Computed values

r2SCAN run on BiScO3 [Pnma] finished: mass density = 7.28 g/cc, E_coh = 5.45 eV/atom